We ran DFT-PBE on As substituting for Si (next to 4 Si) in SnSi2 (I-4m2) (5% As) (remark: doubtful) and found that its cell spin magnetic moment is 0.341 μ_B and its maximum local spin moment is 0.016 μ_B.
When a P-on-O substitution (P_O) (2-fold site) in BaSr2MgGe2O8 (P-3m1, No. 164) (site fraction 1/16) is calculated with r2SCAN+rVV10, the cell spin magnetic moment is 1 μ_B and the maximum local spin moment is 0.305 μ_B.
We ran DFT-PBE on a Cu-on-Pd substitution (Cu_Pd) in Cs4PdPtC4 (P-3m1, No. 164) (site fraction 1/4) (remark: doubtful: the moment doesn't fit the electron count, so bands are partly filled on this k-mesh) and found that its cell spin magnetic moment is 0.500 μ_B and its maximum local spin moment is 0.017 μ_B.
We ran DFT-PBE on a neutral V vacancy in Mg2BiVO6 (Pnma) (40-atom cell) and found that its cell spin magnetic moment is 1.002 μ_B and its maximum local spin moment is 0.422 μ_B.
We ran optB88-vdW on N substituting for O in cubic SrZrO3 (Pm-3m) (4.17% N) and found that its cell spin magnetic moment is 1 μ_B and its maximum local spin moment is 0.398 μ_B.
We ran DFT-PBEsol on an I-on-S substitution (I_S) (next to 1 Pt and 2 Zr) in a sheet of ZrPtS2Se2 (12.5% I doping) and found that its cell spin magnetic moment is 0.999 μ_B and its maximum local spin moment is 0.367 μ_B.
We ran DFT (LDA) on a neutral vacancy on the Bi sublattice (V_Bi) (site 2 of 2) in MgBi2TiO6 (R3, No. 146) (30-atom supercell) and found that its cell spin magnetic moment is 1.003 μ_B and its maximum local spin moment is 0.173 μ_B.
When a neutral vacancy on the P sublattice (V_P) in Al2PSb (R3m, No. 160) (28-atom supercell) is calculated with DFT-r2SCAN (remark: doubtful), the cell spin magnetic moment is 0.250 μ_B and the maximum local spin moment is 0.016 μ_B.
When Ta substituting for Ti in TiCoPt2Al2 (Amm2) (1 in 6) is calculated with DFT-PBE (remark: doubtful), the cell spin magnetic moment is 2.037 μ_B.
When a neutral O interstitial in Rb2MoAgCl6 (Fm-3m) (30-atom cell) is calculated with DFT-PBEsol (remark: doubtful: the moment doesn't fit the electron count, so bands are partly filled on this k-mesh), the cell spin magnetic moment is 10.63 μ_B and the maximum local spin moment is 2.349 μ_B.
When a neutral vacancy on the Ga sublattice (V_Ga) (site 3 of 3) in GaAlP2 (Pm, No. 6) (24-atom supercell) is calculated with RPBE (remark: doubtful), the cell spin magnetic moment is 0.026 μ_B and the maximum local spin moment is 0.006 μ_B.
We ran DFT-PBE on a neutral Sn vacancy in Sn2GeSiO8 (Cmmm) (24-atom cell) (remark: doubtful: the moment doesn't fit the electron count, so bands are partly filled on this k-mesh) and found that its cell spin magnetic moment is 1.052 μ_B and its maximum local spin moment is 0.271 μ_B.
We ran PBE+D3 on a neutral I-on-Hg antisite (I_Hg) in MgHgI4 (P21/m, No. 11) (24-atom supercell) (remark: doubtful) and found that its cell spin magnetic moment is 0.997 μ_B.
We ran PBE0 on a N-on-C substitution (N_C) (site 1 of 2) in HfC (P63mc, No. 186) (6.25% N doping) (remark: doubtful) and found that its cell spin magnetic moment is 0.500 μ_B and its maximum local spin moment is 0.028 μ_B.
When a Cu-on-Cd substitution (Cu_Cd) in Cd2SnO4 (Pbam, No. 55) (site fraction 1/8) is calculated with DFT-PBE, the cell spin magnetic moment is 0.942 μ_B and the maximum local spin moment is 0.540 μ_B.
When a neutral Li interstitial in Al3BN4 (P-42m) (under +2.4% of biaxial strain in the (001) plane, 32-atom cell) is calculated with DFT-r2SCAN, the cell spin magnetic moment is 1 μ_B and the maximum local spin moment is 0.185 μ_B.
We ran r2SCAN+rVV10 on a neutral Mo vacancy in 3R-MoTe2 (R3m) (36-atom cell) and found that its cell spin magnetic moment is 2 μ_B and its maximum local spin moment is 0.380 μ_B.
We ran PBE+D3 on a Br-on-S substitution (Br_S) in Ga4TeSe2S (P3m1, No. 156) (site fraction 1/4) (remark: doubtful) and found that its cell spin magnetic moment is 0.444 μ_B and its maximum local spin moment is 0.090 μ_B.
When C substituting for N in Ca2NCl (P-3m1) (1 in 9) is calculated with DFT (LDA), the cell spin magnetic moment is 1 μ_B and the maximum local spin moment is 0.578 μ_B.
When a neutral vacancy on the Zr sublattice (V_Zr) in ZrGeSi4N8 (C2/m, No. 12) (56-atom supercell) is calculated with DFT-PBEsol (remark: doubtful: the moment doesn't fit the electron count, so bands are partly filled on this k-mesh), the cell spin magnetic moment is 3.334 μ_B and the maximum local spin moment is 0.327 μ_B.
When a Pb-on-Al substitution (Pb_Al) (next to 1 As and 3 P) in Al2PAs (R3m, No. 160) (biaxially strained by -1.2% in the (0001) plane ({111} in cubic notation), substituted fraction 1/14) is calculated with mBJ, the cell spin magnetic moment is 1 μ_B and the maximum local spin moment is 0.125 μ_B.
When a Bi-on-Ge substitution (Bi_Ge) in GeHfO4 (P63mc, No. 186) (site fraction 1/6) is calculated with DFT-PBEsol, the cell spin magnetic moment is 1 μ_B and the maximum local spin moment is 0.156 μ_B.
We ran DFT-HSE06 on a C-on-N substitution (C_N) (site 3 of 4) in InGa3N4 (P3m1, No. 156) (25% C doping) (remark: doubtful) and found that its cell spin magnetic moment is 0.124 μ_B and its maximum local spin moment is 0.063 μ_B.
When a neutral vacancy on the Ti sublattice (V_Ti) in TiSiO4 (Cmmm, No. 65) (24-atom supercell) is calculated with rev-vdW-DF2 (remark: doubtful: the moment doesn't fit the electron count, so bands are partly filled on this k-mesh), the cell spin magnetic moment is 3.002 μ_B and the maximum local spin moment is 0.567 μ_B.
We ran DFT-PBE on a Ge-on-Al substitution (Ge_Al) (5-fold site) in Al2O3 (R3m, No. 160) (site fraction 1/14) (remark: doubtful) and found that its cell spin magnetic moment is 0.925 μ_B and its maximum local spin moment is 0.264 μ_B.
We ran DFT-PBEsol on a Mn-on-Li substitution (Mn_Li) (site 1 of 2) in β-Li3PO4 (16.7% Mn doping) and found that its cell spin magnetic moment is 4 μ_B.
When a Sb-on-Se substitution (Sb_Se) (site 2 of 2) in a sheet of Al6Te2SSe3 (site fraction 1/9) is calculated with PBE+D3, the cell spin magnetic moment is 1 μ_B and the maximum local spin moment is 0.602 μ_B.
We ran optB86b-vdW on a neutral monovacancy (V_C) (site 2 of 2) in C (R-3m, No. 166) (36-atom supercell) (remark: doubtful: the moment doesn't fit the electron count, so bands are partly filled on this k-mesh) and found that its cell spin magnetic moment is 1.553 μ_B and its maximum local spin moment is 0.235 μ_B.
We ran DFT-PBE on Fe substituting for Mo (next to 3 S, 2 Se and 1 Te) in a sheet of Mo2S2SeTe (25% Fe) and found that its cell spin magnetic moment is 2 μ_B and its maximum local spin moment is 1.906 μ_B.
When a Bi-on-S substitution (Bi_S) in W2SSe3 (P3m1, No. 156) (site fraction 1/4) is calculated with DFT-PBE (remark: doubtful: the moment doesn't fit the electron count, so bands are partly filled on this k-mesh), the cell spin magnetic moment is 0.607 μ_B and the maximum local spin moment is 0.165 μ_B.
We ran PBEsol+U on neutral Cu at an interstitial site (Cu_i) in Mn2O3 (Ia-3, No. 206) (40-atom supercell) and found that its cell spin magnetic moment is 65 μ_B and its maximum local spin moment is 4.017 μ_B.
We ran DFT (LDA) on a neutral Li vacancy (4-fold site) in LiH2N (C2) (32-atom cell) and found that its cell spin magnetic moment is 1 μ_B and its maximum local spin moment is 0.079 μ_B.